Computed values

HSE06 on r²SCAN geometries gives a Zn atom (bonded to 3 O and 1 H; to 4 O without the defect; 1.82 Å from the defect) at an O vacancy holding two H (charge 0; as two H on metals; the missing O was bonded to 1 In, 1 Ga and 1 Zn; nearest metals Ga at 1.7 Å, Zn at 2.0 Å, In at 2.6 Å, Zn at 3.0 Å and In at 3.6 Å) in low-density a-InGaZnO$_4$ model with ρ = 5.24 g·cm⁻³ (remark: such values missed their lab check; a learned potential made the glass; includes a lasting rearrangement of the glass) a C_Q (e²qQ/h) of ⁶⁷Zn of 29.0 MHz.
RPBE on r²SCAN geometries gives the Ag$_\text{i}$ defect in TiSi$_2$ (Cmcm) (remark: not checked against measurements) a solution energy of Ag relative to bulk Ag of 4.48 eV.
rev-vdW-DF2 predicts that one sulfur atom incorporated on the silicon sublattice of Ti$_5$Si$_3$ at 5.1 Å below the Si/Ti-terminated (0001) face (remark: not fully relaxed) has a signed vertical distance of S above the clean slab's top atoms of -5.17 Å, an off-center displacement of S of 0.09 Å, a r(S–nearest Ti) of 2.50 Å, a net Bader charge of S of -1.53 e and a largest atomic displacement in the host lattice of 0.09 Å.
hybrid DFT (HSE06) predicts that a vacancy of O in rhombohedral LaAlO3 (R-3c) (net spin 1 μB at charge +1 and 0 μB at charge 0) (remark: such values missed their lab check) has a lattice relaxation energy in charge state +1, starting from the relaxed structure of charge state 0 of 1.08 eV, a Huang–Rhys factor in charge state +1, starting from the geometry of charge state 0 of 24, an effective harmonic phonon energy of the q = +1 potential energy curve in the +1/0 configuration coordinate diagram of 39 meV, a lattice relaxation energy in charge state 0, starting from the relaxed structure of charge state +1 of 1.02 eV, a Huang–Rhys factor in charge state 0, starting from the geometry of charge state +1 of 22 and an effective harmonic phonon energy of the q = 0 potential energy curve in the +1/0 configuration coordinate diagram of 39 meV.
HSE06 on r²SCAN geometries predicts that a Ga atom (bonded to 4 O at 1.85 to 1.93 Å) in amorphous indium gallium oxide with an atomic In:Ga ratio of 1:5 (melt-quench model no. 5, without defects) (remark: such values missed their lab check; a learned potential made the glass) has a gallium-71 quadrupolar coupling C_Q of 38.5 MHz.
harmonic transition-state theory on RPBE//rev-vdW-DF2 gives the reaction Ir(EtCp)(cod)* → Ir(cyclo[C(CHCH3)CHCHCHCH])(cod)* + H* on Ir(211) precovered with 5.5 H per nm² (1.82 nm² cell, cod: 1,5-cyclooctadiene) (remark: an adsorbate's ring lies on the surface, and has nearly left its metal; may be too fast, as any rise to the separated fragments isn't counted; the reactant is unbound in this method, so this means little) a log10 k$_{fwd}$ (s⁻¹) at 200 °C of 5.6, a log10 k$_{fwd}$ (s⁻¹) at 300 °C of 6.9 and a log10 k$_{fwd}$ (s⁻¹) at 400 °C of 7.8.
r²SCAN+rVV10 gives the etch step *TaCl2 + *Cl → TaCl3(g) (the Ta is an adatom, and takes Cl from the terrace) on Ta(110) with 4.9×10¹⁴ Cl/cm² on its terrace (cell area 1.23 nm²) (remark: not checked against measurements; a higher saddle may lie on the way) a ΔE‡ of 0.42 eV and an overall activation energy with desorption included, taken as the largest climb from any state to a later one of 5.09 eV.
ωB97X-D3(BJ) gives the reactant complex of the gas-phase ligand exchange SnCl2 + SiH2Cl2 → SnHCl + SiHCl3 (singlet) a distance between the Sn and Cl atoms whose bond is broken in the reaction of 2.38 Å, a Sn–Cl Mayer BO (bond cleaved in the reaction) of 0.90, a distance between the Si and H atoms whose bond is broken in the reaction of 1.47 Å, a Si–H Mayer BO (bond cleaved in the reaction) of 0.95, a Sn–H distance (bond formed in the reaction) of 3.69 Å and a Mayer bond order of the Sn–H bond formed in the reaction of 0.00.
LDA on r²SCAN+rVV10 geometries gives an antipolar o-HfO$_2$ (210) film (Pbca, freestanding, 8 cation layers thick) (reference cell for hkl: 10.0 × 5.2 × 5.0 Å, adsorbate loading per face: 3 H$_2$O per 73 Å²) (remark: the same calculation in r2SCAN+rVV10 missed its lab check) an E$_{surf}$ (mean of both faces, relative to the crystal and free H2O at 0 K) of 0.47 J/m² and a mean H$_2$O uptake energy per molecule, relative to the adsorbate-free film (negative if downhill) of -2.107 eV.
DFT (r2SCAN) gives a Ca$_\text{Al}$-Ti$_\text{Al}$ pair in wurtzite AlN (P6$_3$mc) (q = 0) a Bader charge on a single N atom at 3.6 Å from the defect centre of -2.32 e, a Bader charge on a single Al atom at 3.8 Å from the defect centre of 2.40 e, a 2-atom average of the Al net atomic charge (Bader) at 4.1 Å from the defect center of 2.40 e, a Bader charge on a single N atom at 4.3 Å from the defect centre of -2.40 e and a 2-atom average of the Al net atomic charge (Bader) at 4.4 Å from the defect center of 2.40 e.
r²SCAN+rVV10 gives an isolated Fe adatom on clean β-Si$_3$N$_4$(0001) (remark: this method missed its lab check on barriers; the surface is metastable, as it has a lower form) a ΔE$_{hop}$, easy direction of 1.677 eV.
B3LYP-D4/C-PCM gives the second intermediate in the aqueous cleavage of the Si-H bond of SiF3-H by HF2⁻ with NH4⁺ (3 further explicit waters, etchant at 1 mol/L, its parts already together, associative path; at this point: adduct) a d(Si–H) for the bond to the leaving group of 1.487 Å, a d(Si–O) of the new bond of 2.003 Å and a ∠(new ligand–central atom–leaving group) of 85 °.